P-4m2 phase of Si3Ge with nitrogen substituted for 0.694% of its silicon atoms (2.5×10²⁰ dopants per cm³), ordered alloy, periodic array of neutral dopants, site beside 4 Si, at the undoped r2SCAN lattice, site symmetry m, no spin-orbit coupling | TASK on r2SCAN geometries (remark: not checked against measurements) | separation above the conduction band edge of the valley at 0.33 of the way from Γ to Z, undoped host 0.254 eV | change on doping in the energy of the conduction valley at 0.33 of the way from Γ to Z relative to the band edge 0.024 eV